Computed values

| crystal | system | method | remark | ¹¹⁵In NQCC (C_Q) [MHz] |
|---|---|---|---|---|
| amorphous InGaZnO4 (cooled at 270 K/ps) | In atom (bonded to 5 O; to 6 O without the defect; 2.12 Å from the defect) at an O vacancy (charge +2; the missing O was bonded to 1 In, 1 Ga and 1 Zn; nearest metals Zn at 1.7 Å, In at 2.1 Å, Ga at 2.9 Å, Zn at 3.2 Å and Zn at 3.5 Å) | HSE06 on r2SCAN geometries | such values missed their lab check, which had only other elements; a learned potential made the glass; includes a lasting rearrangement of the glass | 181 |